Calculated properties

DFT (r2SCAN) run on SrPd₂P₂ (I4/mmm) finished: temperature coefficient of resistivity at 300 K = 0.36 % per K, electrical resistivity at 77 K = 4.5 uOhm cm, 300 K resistivity of a 8 nm line along the most conductive of the three axes = 23 uOhm cm, current-weighted MFP at 300 K = 6.5 nm, τ_Drude (300 K) = 8.4 fs, electronic thermal conductivity from the Wiedemann–Franz law at 300 K = 31 W/(m K)